Simulation summary

We ran r2SCAN on Mg8AuZn2 (C2/m) and found that its average Bader volume of Mg is 8.4 Å3, its average Bader volume of Au is 53.5 Å3 and its average Bader volume of Zn is 48.2 Å3. We ran r2SCAN on Ni3AuP8 (R-3, rhombohedral) and found that its average Bader volume of Ni is 10.5 Å3, its average Bader volume of Au is 17.5 Å3 and its average Bader volume of P is 15.4 Å3. When MgRuZn (Imma, orthorhombic) is calculated with r2SCAN, the average Bader volume of Mg is 6.2 Å3, the average Bader volume of Ru is 24.8 Å3 and the average Bader volume of Zn is 16.1 Å3. When NiFeNbO4F2 (Pm, monoclinic) is calculated with r2SCAN+U, the average Bader volume of Ni is 8.8 Å3, the average Bader volume of Fe is 7.7 Å3, the average Bader volume of Nb is 9.0 Å3, the average Bader volume of O is 12.7 Å3 and the average Bader volume of F is 12.3 Å3. When C3H2K2O5 (P21/c, monoclinic) is calculated with r2SCAN+rVV10, the average Bader volume of K is 19.1 Å3, the average Bader volume of H is 4.1 Å3, the average Bader volume of C is 5.4 Å3 and the average Bader volume of O is 17.1 Å3. When YCu3 (Pmmn, orthorhombic) is calculated with r2SCAN, the average Bader volume of Y is 15.9 Å3 and the average Bader volume of Cu is 16.7 Å3. When ScMgPd2 (Fm-3m, cubic) is calculated with r2SCAN, the average Bader volume of Sc is 10.5 Å3, the average Bader volume of Mg is 5.7 Å3 and the average Bader volume of Pd is 25.6 Å3. We ran r2SCAN+rVV10 on CsHgPuSe3 (Cmcm) and found that its average Bader volume of Cs is 37.7 Å3, its average Bader volume of Hg is 24.3 Å3, its average Bader volume of Pu is 21.4 Å3 and its average Bader volume of Se is 35.6 Å3. When ordered BaGa1.5Al0.5 (Cm, monoclinic) is calculated with r2SCAN, the average Bader volume of Ba is 27.4 Å3, the average Bader volume of Ga is 26.6 Å3 and the average Bader volume of Al is 21.6 Å3. We ran r2SCAN on La4FeSn8 (Pmm2, orthorhombic) and found that its average Bader volume of La is 24.3 Å3, its average Bader volume of Fe is 16.4 Å3 and its average Bader volume of Sn is 32.0 Å3. When AgMo6Se4S4 (P1, triclinic) is calculated with r2SCAN, the average Bader volume of Ag is 20.6 Å3, the average Bader volume of Mo is 13.6 Å3, the average Bader volume of Se is 26.3 Å3 and the average Bader volume of S is 22.5 Å3. When C14H14B2N2NiO8S4 (P-1, triclinic) is calculated with r2SCAN+rVV10, the average Bader volume of S is 23.9 Å3. We ran r2SCAN+rVV10 on Cs3Cd2Br3Cl4 (Immm, orthorhombic) and found that its average Bader volume of Cs is 38.4 Å3, its average Bader volume of Cd is 16.0 Å3, its average Bader volume of Br is 34.8 Å3 and its average Bader volume of Cl is 33.9 Å3. We ran r2SCAN on Ag9Au2Sb (P4/mmm, tetragonal) and found that its average Bader volume of Ag is 17.0 Å3, its average Bader volume of Au is 20.1 Å3 and its average Bader volume of Sb is 22.6 Å3. When Rb3Ba2USe6 (C2/m) is calculated with r2SCAN+rVV10, the average Bader volume of Rb is 30.2 Å3, the average Bader volume of Ba is 28.5 Å3, the average Bader volume of U is 20.1 Å3 and the average Bader volume of Se is 42.2 Å3. We ran r2SCAN on Sc3Zn3Ga (Imm2) and found that its average Bader volume of Sc is 13.0 Å3, its average Bader volume of Zn is 22.5 Å3 and its average Bader volume of Ga is 22.0 Å3. We ran r2SCAN on VIrGa (P-62m) and found that its average Bader volume of V is 10.0 Å3, its average Bader volume of Ir is 19.8 Å3 and its average Bader volume of Ga is 12.5 Å3. We ran r2SCAN on NiPt5 (P-62m, hexagonal) and found that its average Bader volume of Ni is 10.2 Å3 and its average Bader volume of Pt is 15.7 Å3. We ran r2SCAN on HfCo4Cu (F-43m, cubic) and found that its average Bader volume of Hf is 12.9 Å3, its average Bader volume of Co is 12.4 Å3 and its average Bader volume of Cu is 13.1 Å3. When GdSBr (P21/c) is calculated with r2SCAN+rVV10, the average Bader volume of Gd is 16.9 Å3, the average Bader volume of S is 28.0 Å3 and the average Bader volume of Br is 33.8 Å3. When CH10AlFN2O6P2 (Cmcm, orthorhombic) is calculated with r2SCAN+rVV10, the average Bader volume of N is 17.3 Å3, the average Bader volume of H is 3.1 Å3, the average Bader volume of Al is 3.1 Å3, the average Bader volume of C is 12.8 Å3, the average Bader volume of P is 3.4 Å3 and the average Bader volume of O is 16.8 Å3. When La2Rh2Ir3B4 (Fmmm, orthorhombic) is calculated with r2SCAN, the average Bader volume of La is 19.3 Å3, the average Bader volume of Rh is 15.6 Å3, the average Bader volume of Ir is 18.6 Å3 and the average Bader volume of B is 8.2 Å3. When Zr3C2O (C2/m, monoclinic) is calculated with r2SCAN, the average Bader volume of Zr is 11.9 Å3, the average Bader volume of C is 14.4 Å3 and the average Bader volume of O is 12.3 Å3. We ran r2SCAN+rVV10 on Y6C2I7 (C2/m, monoclinic) and found that its average Bader volume of Y is 16.3 Å3, its average Bader volume of C is 22.6 Å3 and its average Bader volume of I is 42.3 Å3. We ran r2SCAN+rVV10 on BaBi2F12 (P-1) and found that its average Bader volume of Ba is 22.9 Å3, its average Bader volume of Bi is 11.6 Å3 and its average Bader volume of F is 14.1 Å3. We ran r2SCAN on Sr4Mg3Al5 (P63/mmc) and found that its average Bader volume of Sr is 21.5 Å3, its average Bader volume of Mg is 26.8 Å3 and its average Bader volume of Al is 29.8 Å3. We ran r2SCAN+rVV10 on Ca6TeSe5 (C2/m) and found that its average Bader volume of Ca is 14.0 Å3, its average Bader volume of Te is 45.0 Å3 and its average Bader volume of Se is 38.6 Å3. When La2Pt12Ga7 (P-6, hexagonal) is calculated with r2SCAN, the average Bader volume of La is 20.2 Å3, the average Bader volume of Pt is 19.8 Å3 and the average Bader volume of Ga is 11.4 Å3. We ran r2SCAN on EuOsRhSi2 (I-4m2) and found that its average Bader volume of Eu is 17.7 Å3, its average Bader volume of Os is 22.4 Å3, its average Bader volume of Rh is 18.8 Å3 and its average Bader volume of Si is 13.7 Å3. We ran r2SCAN on EuAg2InS4 (I-42m, tetragonal) and found that its average Bader volume of Ag is 20.7 Å3, its average Bader volume of Eu is 20.0 Å3, its average Bader volume of In is 16.9 Å3 and its average Bader volume of S is 25.5 Å3. When Ag8BSe6 (Pmn21, orthorhombic) is calculated with r2SCAN, the average Bader volume of Ag is 19.7 Å3, the average Bader volume of B is 6.8 Å3 and the average Bader volume of Se is 24.8 Å3. When U3Sb4 (I-43d, cubic) is calculated with r2SCAN+rVV10, the average Bader volume of U is 23.1 Å3 and the average Bader volume of Sb is 31.5 Å3.